Simulation summary

Task: estimate the revPBE result for O3-MoLiO2(11-20) surface (film 5.5 angstroms in thickness).
Answer: EA 2.8 eV

Task: estimate the rev-vdW-DF2 result for a 2D slab of ordered GaSe0.5S0.5 in R3m (2 layers thick) (remark: doubtful).
Answer: EA 4.1 eV

Q: What does PBE give for ordered Sc0.5In0.5N(11-20) surface in R-3m (film 8.1 angstroms in thickness)?
A: The EA is 3.7 eV.

Task: estimate the LDA result for a (100)-oriented surface of stishovite (silicon dioxide) (film 12.7 angstroms in thickness).
Answer: EA 4.2 eV
Measurements on SiO2 (amorphous) find an electron affinity of 0.9 eV (298 K).

Task: estimate the HSE06 result for a 2D slab of Ge2SiH (outermost H replaced by F).
Answer: EA 6.0 eV

Q: What does PBEsol give for M'-yttrium tantalate(010) surface (film 10.8 angstroms in thickness)?
A: The EA is 3.5 eV.

Task: estimate the HSE06@PBE result for a 2D slab of Ge2SiP3 in Cm (number of layers: 1).
Answer: EA 3.6 eV

Task: estimate the PW91 result for theta-aluminium oxide(100) surface (film 17.4 angstroms in thickness).
Answer: EA 2.8 eV
Experiment gives Al2O3 (phase not stated) an electron affinity of 1.35 eV.

Task: estimate the PBE result for ordered SrZr0.5Ti0.5O3(100) surface in I4/m (film 5.6 angstroms in thickness).
Answer: EA 1.8 eV

Task: estimate the PBE+D3 result for Si2CGe(110) surface in Pmc2_1 (film 12.0 angstroms in thickness).
Answer: EA 4.1 eV

Q: What does HSE06 give for Al2AsBi(11-20) surface in P3m1 (film 6.4 angstroms in thickness)?
A: The EA is 4.3 eV.

Task: estimate the r²SCAN+D3(BJ) result for a sheet of BiTeI in P3m1 (3 layers) (remark: doubtful).
Answer: EA 3.9 eV

Task: estimate the PBEsol+D3 result for CsCl-type rubidium iodide(110) surface (film 12.3 angstroms in thickness).
Answer: EA 1.4 eV
When RbI (Fm-3m) is measured, the electron affinity is 1.1 eV.

Q: What does PBE give for a sheet of WSSe in Cm (1 layer)?
A: The EA is 3.6 eV.

Task: estimate the HSE06@PBE result for the (11-20) surface of CdZnS2 in P3m1 (3.9 Å film).
Answer: EA 3.3 eV

Task: estimate the HSE06@PBE result for the (001) surface of HfZrO4 in P21/c (5.3 Å film).
Answer: EA 2.6 eV

Q: What does PBE0@PBE give for a neutral vacancy on the Te sublattice (6-fold site) in a sheet of Sb2SSeTe (20 atoms per supercell) (remark: doubtful)?
A: The EA is 4.1 eV.

Q: What does PBEsol give for a (001)-oriented surface of alpha-sodium trioxovanadate(V) in C2/c (film 11.1 angstroms in thickness)?
A: The EA is 3.9 eV.

Task: estimate the vdW-DF-C09 result for a 2D slab of ordered WS1.5Te0.5 in Pmc2_1 (number of layers: 1) (remark: doubtful).
Answer: EA 3.4 eV

Task: estimate the RPBE result for a (11-20)-oriented surface of MgGeN2 (magnesium germanium nitride) in P3m1 (film 4.8 angstroms in thickness).
Answer: EA 4.0 eV

Task: estimate the PBE result for a 2D slab of ordered InBr0.75Cl0.25 (remark: doubtful).
Answer: EA 2.6 eV

Q: What does r2SCAN give for a (001)-oriented film of YbTe (ytterbium monotelluride) (roughly 12 angstroms thick) (remark: 4f levels left out)?
A: The EA is 3.2 eV.

Task: estimate the PBEsol result for the (110) surface of InN in F-43m (10.6 Å film).
Answer: EA 4.8 eV
As measured, InN (P63mc) has an electron affinity of 5.8 eV (approximate value).

Task: estimate the r²SCAN+D3(BJ) result for ordered Hg0.8Zn0.2Se(11-20) surface in R3m (film 4.3 angstroms in thickness).
Answer: EA 4.0 eV

Task: estimate the LDA result for a 2D slab of Hf3Se5S (remark: doubtful).
Answer: EA 5.9 eV

Task: estimate the PW91 result for a sheet of MoTe2.
Answer: EA 3.7 eV

Q: What does LDA give for ordered Mg0.5Zn0.5O(010) surface in Pmc2_1 (film 5.6 angstroms in thickness)?
A: The EA is 3.5 eV.

Task: estimate the r2SCAN result for a (111)-oriented film of CaCl2 (calcium chloride) (ca. 8 Å thick, outermost chlorine exchanged for fluorine).
Answer: EA 1.1 eV

Q: What does SCAN give for WZ indium(III) phosphide(10-10) surface (film 14.6 angstroms in thickness)?
A: The EA is 4.2 eV.
In experiments on InP (F-43m), the electron affinity is 4.37 eV (approximate value).

Task: estimate the PBEsol result for wurtzite aluminum antimonide(10-10) surface (film 7.5 angstroms in thickness).
Answer: EA 3.9 eV
Experimentally, AlSb (zincblende, F-43m) has an electron affinity of 3.65 eV.

Task: estimate the WC result for ordered Hf0.5Ti0.5NiSn(110) surface in Pmn2_1 (film 11.5 angstroms in thickness).
Answer: EA 3.8 eV

Q: What does LDA give for a 2D slab of BiSbTe3?
A: The EA is 4.8 eV.